Task: estimate the DFT (PBEsol) result for the (001) face of LaNiAu$_{2}$ [Cmcm] (11.2 Å film).
Answer: surface energy σ 1.35 J m-2

Task: estimate the DFT (PBEsol) result for the (11$\bar{2}$0) face of MnFeCoNi [P3m1] (3.7 Å film) (remark: doubtful: the cells may differ in a second way, such as a distortion that only some of them made, so their differences needn't come from the stated change).
Answer: surface energy σ 2.96 J m-2

Task: estimate the r2SCAN+rVV10 result for the (100) face of CaAg$_{4}$Zn$_{2}$ [I4/mmm] (10.4 Å film).
Answer: surface energy σ 1.24 J m-2

Q: What does hybrid DFT (HSE06) give for the (001) face of ThCrS$_{3}$ [Pnma] (11.7 Å film) (remark: not the ground state; doubtful: it includes the strain energy of another functional's geometry)?
A: The surface energy σ is 0.58 J m-2.